Simulation summary

ZrRhPdCu (#47)
functional: RPA@PBEsol
remark: doubtful: it includes the strain energy of another functional's geometry
formation enthalpy: -0.66 eV per atom